Task: estimate the rev-vdW-DF2//r²SCAN+rVV10 result for the etch step HF(g) → F (on 1 Zn) + H (on 1 S), with the surface's Zn-S parted (HF splitting its H-F bond, starting over Zn and S) on zb-ZnS(110), bare (1.22 nm² cell) (remark: not checked against measurements).
Answer: adsorption energy of the reactant in the initial state, negative when bound -0.52 eV and E_product − E_reactants for the same dissociation (reactants separated, product the lowest in energy found and possibly bonded otherwise than written) 0.17 eV

Task: estimate the r²SCAN+rVV10 on rescaled r²SCAN geometries result for interstitial N (N_i) in Mo3Si [Pm-3n, #223] (under 1 bar of N2, if no compound forms) (remark: not checked against measurements).
Answer: log₁₀ solubility of N (N/host atomic ratio) at 100 °C -34.5, log₁₀ solubility of N (N/host atomic ratio) at 400 °C -20.8 and log₁₀ solubility of N (N/host atomic ratio) at 800 °C -14.4

Q: What does r2SCAN give for a near-interface Ga dangling bond backed by three N, SiO2 on the polar faces of Al0.25Ga0.75N (0.6 Å into the Al0.25Ga0.75N from interface 1, the metal face, (0001), of Al0.25Ga0.75N against SiO2, total charge 0, reaction: among the atoms of Ga-H + H′2, a step that breaks Ga-H and H-H and forms Ga-O and H-H) (remark: one path at one site in one model; a more direct path may be much lower; the H2 is bound to the site; the products have a lower arrangement; not checked against measurements)?
A: The backward barrier is 0.07 eV.

Task: estimate the TASK result for an In vacancy near the interface of pseudomorphic In0.5Ga0.5As on InP(001) (5.1 Å into the In0.5Ga0.5As from interface 1, at a site bonded to 4 As) (remark: one site in one model; one charge is only metastable; the defect moves or rebonds away from this site; the same calculation in HSE06 missed its lab check).
Answer: thermodynamic charge transition level ε(0/-1) referenced to the In0.5Ga0.5As valence band maximum -0.14 eV

Task: estimate the harmonic transition-state theory on r²SCAN+rVV10//rev-vdW-DF2 result for Si2H6_ads + Cl_ads → SiH3SiH2_ads + HCl_ads on mixed Ni/Si-terminated NiSi(111) pre-covered with 6.9 Cl per nm² (1.16 nm² cell) (remark: the same calculation in rev-vdW-DF2 missed its lab check on clean surfaces' barriers; the surface itself rearranges).
Answer: log10 of the site-normalized backward rate constant in s⁻¹ at unit coverages, 300 °C 4.0

Q: What does TASK on r²SCAN+rVV10 geometries give for a short-circuited TiN(111)/HfO2(001)/TiN(111) capacitor with a polar Pca2_1 film and Ti-terminated electrodes (8 cation planes thick, rock-salt TiN strained to fit the film, abrupt single-domain model, polarization counted from cubic fluorite, with 1 O removed for each outermost cation at its top interface, polarized toward the top interface) (remark: the same calculation in HSE06 missed its lab check; electrons in the film probably pin an interface's barrier)?
A: The Schottky barrier for electrons ΦBn (P away from the contact) is 1.39 eV, the electron Schottky barrier height with polarization pointing toward the interface is 0.38 eV, the hole barrier height for polarization directed away from the interface is 4.41 eV and the depth of the valence-band maximum below the electrode Fermi level (P toward the interface) is 5.42 eV.

Q: What does G0W0@ωB97X-D3(BJ)//ωB97X-D3(BJ) give for gaseous Nb(NMe2)4 (name: tetrakis(dimethylamido)niobium) (remark: not checked against measurements)?
A: The binding energy of occupied level 13, counted from the highest, with levels of like energy grouped is 15.3 eV, the binding energy of occupied level 14, counted from the highest, with levels of like energy grouped is 15.8 eV, the binding energy of occupied level 15, counted from the highest, with levels of like energy grouped is 19.5 eV, the binding energy of occupied level 16, counted from the highest, with levels of like energy grouped is 22.5 eV, the binding energy of occupied level 17, counted from the highest, with levels of like energy grouped is 26.7 eV and the binding energy of occupied level 18, counted from the highest, with levels of like energy grouped is 38.7 eV.

Task: estimate the r²SCAN ΔSCF on r²SCAN+rVV10 geometries result for an O atom (in OH; bonded to H, and to 3 W of the surface) of the adsorbed product of the step H2O → OH* + H* (H2O dissociates at a bond to H) on bare (110)-oriented tungsten surface (coverage 0.88 per nm²) (remark: not checked against measurements; the product may have lower forms).
Answer: O 1s BE shift from O with 2 bonded H neighbors in H2O vapor (WF of the adsorbate-free surface added) -2.30 eV, oxygen 1s chemical shift (initial-state part, relative to oxygen bonded to 2 H in H2O vapour, after adding the work function of the surface without adsorbates) 2.66 eV and final-state (FS) term of the O 1s CLS (ref. O bound to 2 H in H2O gas, adsorbate-free surface WF added) -4.96 eV